Task: estimate the GGA-PBE result for Zr3WRu2Si3(010) surface (space group Amm2) (11.9 Å thick film).
Answer: mean nearest-neighbor separation 2.576 angstrom, slab thickness between the outermost nuclei 10.48 angstrom and shortest interatomic contact 2.408 angstrom